Sc(cyclo[C(CH2)CHCHCHCH])(MeCp) adsorbed on Sc/Si-terminated ScSi(010) (axes c < a < b) by rev-vdW-DF2 → Sc-H bond length within the adsorbate 2.13 Å